With rVV10, we obtain for an ultrathin sheet of CrCoS2Br2 (Pmm2) (1-layer slab) an average nearest-neighbor distance ⟨d_NN⟩ of 2.379 Å, a thickness between the outermost atoms of 5.597 Å, an a-axis length of 3.488 Å and a unit cell dimension b of 4.630 Å.

Calculations on an ultrathin sheet of Sb4SeTe5 (C2/m) (2L) with rev-vdW-DF2 yield an average nearest-neighbor distance ⟨d_NN⟩ of 3.021 Å, a thickness between the outermost atoms of 17.55 Å and an average interlayer spacing of 10.13 Å.